Simulation summary

Task: estimate the rev-vdW-DF2 result for the band of the O-H stretch of hydrogen-bonded OH bonded to Si (the lower in wavenumber of 2 such; one mode per cell) at the reacting site after the step O-SiMe3* + SiH2(NEt2)2 → O-SiH2(NEt2)* + SiMe3(NEt2) (earlier: SiMe3(NMe2) binds at O-H and loses NMe2 as HNMe2) on OH-terminated α-cristobalite SiO₂(101) with 4.9 single Si-OH groups per nm² (in-plane cell area of 1.6 nm²) (remark: the product may have lower forms).
Answer: mean length of the stretching bonds 1.019 Å